Rh2IrGe4 (C2/m) was studied in r²SCAN, where its average interband ε₂ between 800 and 2500 nm equals 13. MgHf2ZrIr4 (R-3m) was studied in r²SCAN, where its average interband ε₂ between 800 and 2500 nm equals 23. Sc2Rh4Pd2B (I4/mmm) was studied in r²SCAN, where its average interband ε₂ between 800 and 2500 nm equals 29. Within r²SCAN, Co5Zn4 (I4/mmm) is found to have an average interband ε₂ between 800 and 2500 nm of 29. Within r²SCAN, Pd6SiBi2 (Immm) is found to have an average interband ε₂ between 800 and 2500 nm of 40. RuAgP (P4/nmm) was studied in r²SCAN, where its average interband ε₂ between 800 and 2500 nm equals 6.5. Within r²SCAN, ordered SrSn0.5Si0.5 (Amm2) is found to have an average interband ε₂ between 800 and 2500 nm of 6.8. Within r²SCAN, PtAg5 (Cmmm) is found to have an average interband ε₂ between 800 and 2500 nm of 30. Y2PtCuGa4 (Amm2) was studied in r²SCAN, where its average interband ε₂ between 800 and 2500 nm equals 29. Sc2ZrNi3Al3 (Amm2) was studied in r²SCAN, where its average interband ε₂ between 800 and 2500 nm equals 27. YbTc2O8 (P-3m1) was studied in r2SCAN+rVV10, where its average interband ε₂ between 800 and 2500 nm equals 3.7. TiNi4Ga (C2/m) was studied in r²SCAN, where its average interband ε₂ between 800 and 2500 nm equals 42.